Computed values

[r2SCAN+rVV10] ZnSnSbP (I212121): energy above hull = 56 meV/atom, cohesive energy = 2.99 eV/atom, density = 5.29 g/cm³, formation energy with spin-orbit coupling = -0.117 eV/atom